## Cs2NiI4 (P21/m)
r2SCAN+rVV10 results
magnetic moment per atom: 0.00 μB per atom

## PrFeCo4 (P-6m2)
r2SCAN meta-GGA results
remark: 4f moments left out
magnetic moment per atom: 1.51 μB per atom

## iron palladium (I41/amd)
r2SCAN meta-GGA results
magnetic moment per atom: 1.76 μB per atom
measured: FePd (disordered fcc, Fm-3m): saturation moment per atom = 1.5 μB (298 K, atomically disordered)

## lacunar spinel GaTa4Se8
GGA-PBE results
magnetic moment per atom: 0.00 μB per atom

## Ba5Pb3 (I4/mcm)
r2SCAN meta-GGA results
magnetic moment per atom: 0.00 μB per atom

## KFeO3 (I4132)
r2SCAN+U results
magnetic moment per atom: 0.00 μB per atom

## ilmenite-type zinc metagermanate
r2SCAN meta-GGA results
magnetic moment per atom: 0.00 μB per atom

## MnFe3Se4 (I-42m)
r2SCAN+rVV10 results
magnetic moment per atom: 0.12 μB per atom

## NbBeB (P-6m2)
r2SCAN meta-GGA results
magnetic moment per atom: 0.00 μB per atom

## Cs2Se3 (Cmc21)
GGA-PBE results
magnetic moment per atom: 0.00 μB per atom

## Rb3Pt4Tl2In (Cmmm)
r2SCAN meta-GGA results
magnetic moment per atom: 0.00 μB per atom

## Li2FeGaO4 (I-42m)
r2SCAN meta-GGA results
magnetic moment per atom: 0.00 μB per atom